Rb2Ca2AsSb (space group P4mm) (+1.5% biaxial strain in the (001) plane) was studied in HSE06@PBE, where its theoretical minimum direct band gap equals 2.117 eV.
Within MACE-MPA-0+D3(BJ) (machine-learned potential), Na4RuIrO6 (space group C2) (+1.5% uniaxial strain along [100]) is found to have an energy difference ΔE with respect to the unstrained lattice of 1.154 meV per atom and a stress along the uniaxial loading direction (positive for tension) of 2.177 GPa.
Within HSE06@PBE, HfGeSi₄N₈ (space group #82) (+1% [001] uniaxial strain) is found to have a theoretical band gap of 3.91 eV.
Mg₆S₄TeSe (space group #146) was studied in MACE-MPA-0 (machine-learned potential), where its elastic stiffness coefficient c44 equals 14.45 GPa.
V₆Cu₂CO (space group #123) ((001)-plane biaxial strain: -1.5%) was studied in PET-OMAD-S (machine-learned potential), where its energy difference ΔE with respect to the unstrained lattice equals 7.040 meV per atom and its direction-averaged in-plane stress σip (positive for tension) equals -6.676 GPa.
LuScSi₂O₇ (space group #5) was studied in HSEsol, where its theoretical band gap equals 6.48 eV.
Within PBE+U, La₂CrNiO₆ (space group #148) is found to have a formation enthalpy of -2.85 eV/atom.
Within DFT-LDA, NaYAsBr (space group R3m) (+1% biaxial strain in the (0001) plane) is found to have an energy difference ΔE with respect to the unstrained lattice of 1.335 meV per atom and a direction-averaged in-plane stress σip (positive for tension) of 0.836 GPa.
Within HSE06@PBE, SnSi₅C₆ (space group #156) is found to have a theoretical minimum direct band gap of 3.436 eV.
Within DFT-LDA, ZnSnO2 (space group P4mm) is found to have a cell volume per atom of 15.6 Å³/atom.
Within AM05, CoCuAl (space group #216) is found to have a N(E) within ~0.2 eV of EF of 0.842 states/eV per atom and an average electron speed at the Fermi level of 3.040 10⁵ m/s.
Cd4GeS6 (space group Cc) (on the lattice of Cd4SiS6) was studied in GGA-PBEsol, where its theoretical minimum direct band gap equals 1.306 eV. In the lab, unstrained Cd4GeS6 (Cc) shows a band gap of 2.49 eV (single crystal, direct, photocurrent quantum yield spectra).
Within r²SCAN, ordered ScGa₀.₅Al₀.₅O₃ (space group #187) (-1.5% [11̄00] uniaxial strain) is found to have a harmonic mean of the directional hole effective masses of 1.217 mₑ, an energy difference ΔE with respect to the unstrained lattice of 1.750 meV per atom and a stress along the uniaxial loading direction (positive for tension) of -3.486 GPa.
A nanosheet of vanadium(IV) selenide (VSe₂) (isotropic in-plane strain of +2.4%) was studied in SevenNet-0 (machine-learned potential) (remark: not the ground state; without LO-TO splitting), where its highest optical phonon frequency at Γ equals 250 1/cm.
Within HSE, ordered Al₀.₂₅In₀.₇₅Sb₀.₅As₀.₅ (space group #35) (external pressure of 3 GPa) is found to have a theoretical band gap of 0.82 eV.
Within PET-OMat-S (machine-learned potential), ZrC₁₂ (space group #225) (remark: without LO-TO splitting) is found to have a highest optical phonon frequency at Γ of 1015 1/cm.
Within rigid-ion Morse (force field), rutile germanium(IV) oxide ((001)-plane biaxial strain: -3%) is found to have an energy difference ΔE with respect to the unstrained lattice of 29.35 meV per atom and a direction-averaged in-plane stress σip (positive for tension) of -17.57 GPa.
Sr₂TiRuO₆ (space group #123) ((100)-plane biaxial strain: +3.6%) was studied in HSEsol, where its theoretical band gap equals 0.00 eV.
Mn2Te3 (space group R-3c) (+0.8% biaxial strain in the (0001) plane) was studied in GGA-PBEsol, where its N(E) within ~0.2 eV of EF equals 0.739 states/eV per atom, its maximum local spin moment equals 2.850 Bohr magnetons, its energy difference ΔE with respect to the unstrained lattice equals 0.630 meV per atom and its direction-averaged in-plane stress σip (positive for tension) equals 0.596 GPa.
Within LAK, AuSbO₂ (space group #156) (remark: doubtful) is found to have a me* of 0.98 mₑ.
Within PBE+D3(BJ), BiAsSb₆Se₁₂ (space group #6) ((001)-plane biaxial strain: +0.5%) is found to have a lattice constant a of 6.996 Å, a b-axis lattice constant of 4.025 Å, a cell parameter along the c axis of 18.72 Å, a theoretical density of 6.231 g/cm³, an average nearest-neighbor distance of 2.793 Å and a d_min(Bi–first shell) of 2.897 Å.
Within GGA-PBEsol, Zn₇SSe₆ (space group #44) (+2.4% strain along [100], no Poisson relaxation) is found to have a theoretical band gap of 1.19 eV.
ordered In₀.₅Al₀.₅Sb (space group #156) ((0001)-plane biaxial strain: -1%) was studied in RPBE (remark: doubtful: the gap is so narrow that the bands may be crossed or inverted), where its theoretical band gap equals 0.14 eV.
h-boron nitride was studied in r²SCAN (remark: doubtful), where its harmonic mean of the directional hole effective masses equals 1.025 mₑ.
ordered In₀.₅Ga₀.₂₅Al₀.₂₅N (space group #121) was studied in mBJ, where its theoretical minimum direct band gap equals 1.671 eV.
Ba₃ZrTi₂O₉ (space group #65) (+3% [100] uniaxial strain) was studied in GGA-PBE, where its energy difference ΔE with respect to the unstrained lattice equals 8.918 meV per atom and its stress along the uniaxial loading direction (positive for tension) equals 7.081 GPa.
ordered Ge₁.₅Si₁.₅N₄ (space group #166) (+2.4% [11̄00] uniaxial strain) was studied in PET-OMat-S (machine-learned potential), where its cell volume per atom equals 9.5 Å³/atom.
Within PET-OMat-S (machine-learned potential), GeHf₂N₄ (space group #6) is found to have a cell volume per atom of 15.4 Å³/atom.
Within HSE06@PBE, ordered AlP₀.₃₇₅As₀.₆₂₅ (space group #6) (-3.6% strain along [001], no Poisson relaxation) is found to have a theoretical band gap of 1.75 eV.
Within r²SCAN, WGeSi (space group #107) is found to have a formation enthalpy of -0.06 eV/atom.
Within r²SCAN, AuCuSn₈ (space group #21) ((100)-plane biaxial strain: -2.4%) is found to have a theoretical band gap of 0.00 eV.
ordered CaZr₀.₅Ti₀.₅O₃ (space group #123) was studied in GGA-PBEsol, where its cell volume per atom equals 12.6 Å³/atom.